Calculated properties

compound; system; method; remark; result
amorphous Si3N4 with 4.3 NH2 and 4.3 NH per nm²; "etch step (*N)2Si(OH)2 + H2O(g) → (*N)Si(OH)3 + *NH (H2O breaking the Si-N back bond; once the site has reacted with 1 H2O), at the Si that starts bonded to O at 1.65, O at 1.66, N at 1.74 and N at 1.74 Å, whose 1.74 Å bond breaks, 1.16 nm² cell"; r2SCAN+rVV10; "its edge-sharing tetrahedra may be unusually reactive; one patch of a glass that a learned potential made; one site of one small amorphous model; the surface is metastable, as it has a lower form"; zero-point term in the energy of reaction, referenced to the separated reactants 0.14 eV
Ge(110) with one F on each top Ge atom; "etch step F(g) → F (on the site's own Ge), with the surface's Ge-Ge (the named bond) parted (the first reaction of F• near the Ge-Ge chain bond of (*Ge)(*GeF)GeF2; once the site has reacted with 1 F2), 1.36 nm² cell"; r2SCAN+rVV10; -; zero-point correction to ΔEr, infinitely separated reactants to product 0.06 eV